formula	theory	remark	result
*C<sub>2</sub>H<sub>6</sub> → *C<sub>2</sub>H<sub>5</sub> + *H on the Al/Rh-terminated RhAl(110) facet	harmonic transition-state theory on rev-vdW-DF2	this method missed its lab check on barriers	log10 of the forward rate constant in s⁻¹ (200 °C) 4.7; log10 of the forward rate constant in s⁻¹ (300 °C) 5.9; log10 of the forward rate constant in s⁻¹ (400 °C) 6.8; log10 of the backward rate constant in s⁻¹ (300 °C, per site at unit coverages) 8.6; log10 of the reaction probability per collision from the gas (300 °C) -6.2
elementary step cyclo[C(CC)CCHCCHCH]* + O* -> cyclo[C(CC)CCCCHCH]* + OH* on the Ru(10-11) surface	harmonic transition-state theory on optB88-vdW//rev-vdW-DF2	the same calculation in rev-vdW-DF2 missed its lab check on barriers	log10 of the forward rate constant in s⁻¹ (200 °C, per site at unit coverages) -3.3; log10 of the forward rate constant in s⁻¹ (300 °C, per site at unit coverages) -0.5; log10 of the forward rate constant in s⁻¹ (400 °C, per site at unit coverages) 1.6; log10 of the backward rate constant in s⁻¹ (300 °C, per site at unit coverages) 6.7